Within HSE06 hybrid DFT, C7H4N4O3Zn (space group P21/c) is found to have a theoretical Eg^dir of 4.57 eV and a theoretical E_gap with SO coupling of 4.57 eV. KScCr2O8 (space group P-3m1) was studied in HSE06 hybrid DFT, where its theoretical Eg^dir equals 3.70 eV and its theoretical E_gap with SO coupling equals 3.69 eV. the strontium calcium germanide SrCaGe4 (space group F-43m) was studied in HSE06 hybrid DFT, where its theoretical Eg^dir equals 0.27 eV, its theoretical E_gap with SO coupling equals 0.26 eV and its theoretical min. direct gap (incl. SOC) equals 0.26 eV. Within HSE06 hybrid DFT, the thallium gold bromide TlAuBr6 (space group P-1) is found to have a theoretical Eg^dir of 2.09 eV, a theoretical E_gap with SO coupling of 1.96 eV and a theoretical min. direct gap (incl. SOC) of 2.00 eV. Within HSE06 hybrid DFT, Ba2InSbTe5 (space group Pnma) is found to have a theoretical Eg^dir of 1.38 eV, a theoretical E_gap with SO coupling of 1.17 eV and a theoretical min. direct gap (incl. SOC) of 1.24 eV. Within HSE06 hybrid DFT, C11H13ClN2O5S (space group P-1) is found to have a theoretical Eg^dir of 3.28 eV and a theoretical E_gap with SO coupling of 3.28 eV. Within r2SCAN+U, the chromium vanadium oxide Cr2VO5 (space group I41/amd) is found to have a theoretical Eg^dir of 0.77 eV. Li4TiMoO6 (space group C2) was studied in HSE06 hybrid DFT, where its theoretical Eg^dir equals 1.76 eV. Within r2SCAN+rVV10, Mg(N3)2·6H2O (space group Fmmm) is found to have a theoretical Eg^dir of 5.10 eV. Within HSE06 hybrid DFT, K3NpTi2Te6 (space group C2/m) is found to have a theoretical Eg^dir of 1.33 eV. Within HSE06 hybrid DFT, BeZnSn2As4 (space group I-42m) is found to have a theoretical Eg^dir of 0.93 eV, a theoretical E_gap with SO coupling of 0.68 eV and a theoretical min. direct gap (incl. SOC) of 0.81 eV. the potassium zirconium tin fluoride KZrSnF7 (space group Pmna) was studied in r2SCAN meta-GGA, where its theoretical Eg^dir equals 4.50 eV and its theoretical E_gap with SO coupling equals 4.34 eV. Within HSE06 hybrid DFT, Pb2Rb3I2Br5 (space group I4/mmm) is found to have a theoretical Eg^dir of 2.51 eV, a theoretical E_gap with SO coupling of 1.53 eV and a theoretical min. direct gap (incl. SOC) of 1.53 eV. Within HSE06 hybrid DFT, the lithium uranium sulfide Li5US5 (space group C2/m) is found to have a theoretical Eg^dir of 2.65 eV. HgRb2B9Se9 (space group P-1) was studied in HSE06 hybrid DFT, where its theoretical Eg^dir equals 2.86 eV, its theoretical E_gap with SO coupling equals 2.84 eV and its theoretical min. direct gap (incl. SOC) equals 2.87 eV. Within GW (G0W0@r2SCAN), YScO3 (space group Pnma) is found to have a theoretical Eg^dir of 7.16 eV, a quasiparticle renormalization factor Z at the VBM of 0.77, a CBM quasiparticle weight Z of 0.80, a theoretical E_gap with SO coupling of 7.12 eV and a theoretical min. direct gap (incl. SOC) of 7.15 eV. Experimentally, YScO3 (phase not stated) has a band gap of 5.8 eV (film, co-sputtered on Ge). K10Se4S (space group I4/m) was studied in HSE06 hybrid DFT, where its theoretical Eg^dir equals 3.12 eV and its theoretical E_gap with SO coupling equals 3.02 eV. Within HSE06 hybrid DFT, the nickel platinum fluoride NiPtF6 (space group P-31c) is found to have a theoretical Eg^dir of 4.28 eV and a theoretical E_gap with SO coupling of 4.02 eV. Within HSE06 hybrid DFT, C10H8N6Se2Zn (space group Cmce) is found to have a theoretical Eg^dir of 3.10 eV and a theoretical E_gap with SO coupling of 2.97 eV. the lithium gallium hafnium bromide LiGaHfBr6 (space group P-31c) was studied in HSE06 hybrid DFT, where its theoretical Eg^dir equals 3.09 eV, its theoretical E_gap with SO coupling equals 2.75 eV and its theoretical min. direct gap (incl. SOC) equals 3.03 eV. Within HSE06 hybrid DFT, Cd2Rb2TeO6 (space group C2/m) is found to have a theoretical Eg^dir of 3.35 eV, a theoretical E_gap with SO coupling of 3.31 eV and a theoretical min. direct gap (incl. SOC) of 3.35 eV. the cerium americium vanadium oxide CeAmV2O8 (space group I-4m2) was studied in HSE06 hybrid DFT, where its theoretical Eg^dir equals 1.75 eV. Within HSE06 hybrid DFT, Fr2Mg3H8 (space group C2/m) is found to have a theoretical Eg^dir of 3.64 eV, a theoretical E_gap with SO coupling of 3.31 eV and a theoretical min. direct gap (incl. SOC) of 3.58 eV. the barium aluminum thorium oxide Ba3Al2ThO8 (space group P-3m1) was studied in HSE06 hybrid DFT, where its theoretical Eg^dir equals 5.33 eV, its theoretical E_gap with SO coupling equals 5.29 eV and its theoretical min. direct gap (incl. SOC) equals 5.29 eV.